Crystal & Space group & Case & Method & Remark & Surface energy γ [J m-2] \\
\hline
trigonal Al$_3$P$_2$As & No. 156 & (11-20) surface plane, t$_{film}$ = 9.8 Å & DFT (LDA) & doubtful: it includes the strain energy of another functional's geometry & 1.00 \\
VO2(B) & C2/m & (001) surface, 6.2 Å film & r2SCAN+D3(BJ)-ATM & doubtful: it includes the strain energy of another functional's geometry & 0.83 \\
Ga2PAs & Pmc21 & (110) surface, 10.3 Å film & RPBE & doubtful: it includes the strain energy of another functional's geometry & 0.48 \\
monoclinic Ag$_5$Li$_2$ & No. 12 & (100) surface plane, t$_{film}$ = 9.6 Å & DFT-PBE & - & 0.74 \\
tetragonal CrMgO$_4$ & No. 141 & (110) surface plane, t$_{film}$ = 4.7 Å & DFT-PBEsol & doubtful & 0.58 \\
rhombohedral AlGaPSb & No. 160 & (11-20) surface plane, t$_{film}$ = 8.2 Å & PET-OMAD-S (machine-learned potential) & - & 0.62 \\
L10 PtNi & - & (110) surface plane, t$_{film}$ = 9.5 Å & DFT-PBEsol & - & 2.43 \\
wurtzite GaN & P63mc & (10-10) surface, 5.6 Å film & Tersoff (force field) & - & 1.88 \\
monoclinic ordered GaP$_{0.8}$As$_{0.2}$ & No. 8 & (010) surface plane, t$_{film}$ = 7.9 Å & WC & doubtful: it includes the strain energy of another functional's geometry & 0.80 \\
L12 TaCo3 & Pm-3m & (111) surface, 4.1 Å film & DFT-PBEsol & - & 3.00 \\
monoclinic Al$_3$Ni & No. 12 & (010) surface plane, t$_{film}$ = 5.6 Å & WC & doubtful: it includes the strain energy of another functional's geometry & 1.49 \\
WMoGeSi3 & Amm2 & (010) surface, 6.9 Å film & DFT-PBEsol & - & 2.32 \\
hexagonal WZrC$_2$ & No. 187 & (11-20) surface plane, t$_{film}$ = 4.6 Å & DFT-PBEsol & - & 2.78 \\
orthorhombic SnCuAg$_2$ & No. 31 & (100) surface plane, t$_{film}$ = 4.6 Å & DFT-PBE & doubtful: it includes the strain energy of another functional's geometry & 0.55 \\
orthorhombic MoTiSi$_4$ & No. 22 & (110) surface plane, t$_{film}$ = 4.0 Å & DFT (LDA) & - & 2.23 \\
rhombohedral PbSnGe$_2$ & No. 160 & (11-20) surface plane, t$_{film}$ = 6.7 Å & PET-OMAD-S (machine-learned potential) & - & 0.63 \\